DFT results

I-covered Ru(0001) at a coverage of 11.9 I atoms/nm², starting from the clean surface, surface unit cell of 0.76 nm² | r²SCAN+rVV10 (remark: a rebuilt layer, which a real surface needn't reach; from a provisional projection) | average ICOHP between added I and its bonded Ru neighbors (2 in all, at least one more than 0.6 Å above it): -2.25 eV | ICOBI_avg(I–Ru) for introduced I bound to 2 Ru (the highest of them more than 0.6 Å above that I): 0.44